Calculated properties

NiAs-type titanium monosulphide by r²SCAN -> density of states within about 0.2 eV of the Fermi level 0.628 states/eV per atom, mean Fermi velocity 2.705 10⁵ m/s
Ti4CN3 (Pmmm, no. 47), biaxial ε_∥ = +4.5%, (001) plane by PW91 -> density of states within about 0.2 eV of the Fermi level 0.394 states/eV per atom